DFT results

| Crystal | Theory | Remark | Result |
|---|---|---|---|
| fcc Cu (100)/tetragonal BaTiO<sub>3</sub> (100) interface | r²SCAN+rVV10 | this method failed a lab check: work of separation | work of separation 1.40 J/m² |
| monolayer phosphorene on In(001) | r²SCAN+rVV10 | - | unrelaxed work of separation 0.450 J/m²; spacing 3.146 Å; work function of the contact 4.052 eV; change of vacuum level on adding the sheet 0.295 eV |
| β-Ga<sub>2</sub>O<sub>3</sub>/β-In<sub>0.25</sub>Ga<sub>1.75</sub>O<sub>3</sub> heterostructure (substrate: β-Ga<sub>2</sub>O<sub>3</sub>(010)) | a dielectric-dependent hybrid + SOC | - | electron barrier from the first layer into the second -0.237 eV; theoretical first layer's gap 5.041 eV; theoretical second layer's gap 4.846 eV |
| monoclinic Nb<sub>2</sub>Se<sub>3</sub> (10-1)/face-centered cubic Pd (110) interface | r²SCAN+rVV10 | - | work of separation 1.72 J/m²; shortest distance across 2.34 Å; contact potential -0.01 eV |
| c-BN (110) covered by YGe | r²SCAN | - | interface energy 2.57 J/m² |
| Si (001) covered by VSi<sub>2</sub>, with segregated Ca | r²SCAN with HSE06 band edges | this method failed its lab check | electron barrier 0.42 eV; hole barrier 0.69 eV |
| AlGaN<sub>2</sub> (000-1) covered by Pd<sub>2</sub>Si | r²SCAN with HSE06 band edges | this method failed its lab check | electron barrier 2.81 eV; hole barrier 1.37 eV |
| Ag (001) in contact with bixbyite-structured In<sub>2</sub>O<sub>3</sub> (110) | r²SCAN+rVV10 | - | spacing 2.21 Å |
| YAs on 4H-SiC(000-1) | r²SCAN with HSE06 band edges | this method failed its lab check | electron barrier 2.82 eV; hole barrier 0.32 eV |
| full-Heusler Co<sub>2</sub>FeAl (111)/t-HfO<sub>2</sub> (101) interface | r²SCAN+rVV10 | - | shortest distance across 1.78 Å; interface dipole 0.10 eV |
| Pm-3m BaMoO3(110) on F-43m CdTe(110) | r²SCAN+rVV10 | this method failed a lab check: work of separation | work of separation 0.62 J/m² |
| orthorhombic LaScO<sub>3</sub> (100)/cubic FeCo (110) interface | r²SCAN+rVV10 | this method missed its lab check | electronic permittivity of the film along the normal 4.65 |